Rh(111) with adsorbed Rh(C2H4)F5 | optB88-vdW//rev-vdW-DF2 (remark: the same calculation in rev-vdW-DF2 missed its lab check; some starts fell apart, so it may be short-lived) | formation energy taking Rh(s), CH4(g), HF(g) and H2(g) as the reference states 2.87 eV
cyclo[C(CHCH)CH(O)CHCHCHCH] adsorbed on Ru(10-11) | optB88-vdW//rev-vdW-DF2 (remark: the same calculation in rev-vdW-DF2 missed its lab check) | energy of formation from CH4(g), H2O(g) and H2(g) 6.15 eV
single N-for-O substitution in amorphous-phase InGaZnO4, EF = E_CBM, chemical potentials from ½N2 and ½O2, O site with bonds of 1.90 Å to Ga, 2.13 Å to Zn, and 2.18 and 2.25 Å to In before substitution | HISS (remark: a learned potential made the glass; not checked against measurements, and a related check on crystals missed; one site in one model) | E_form, charge state +1 6.55 eV | E_form, charge state -1 3.65 eV
Mo(cyclo-CCHCHCHCH)(CO)2(NO)(ads) on Mo(111) | rev-vdW-DF2 (remark: this method missed its lab check) | formation energy referenced to solid Mo and gas-phase CH4, H2O, NH3 and H2 7.16 eV